Computed values

Within DFT-r2SCAN, nickel at the coincidence-lattice interface of ruthenium (0001) with the nitrogen-terminated (111) face of TiN (Γ = 1/1.01 atoms/nm², 16:13 interface supercell, twisted by 13.9°, TiN lattice strained 0.3% and 0.3%) (remark: not checked against measurements; an idealized interface, with no sites tried inside the TiN) is found to have a free-surface segregation energy of a solute from a substitutional site in bulk Ru to the TiN fracture surface (negative if bound) of -0.52 eV.